DFT results

Crystal; Symmetry; Theory; Absorption of a small sphere in water (400 to 700 nm) [μm²/μm³]; Absorption of a small sphere in water (700 to 1350 nm) [μm²/μm³]
Ti4FePt5; P4/mmm; DFT-r2SCAN; 14; 5.8
Sr2HgBiP; P21/m; r²SCAN+rVV10; 13; 1.6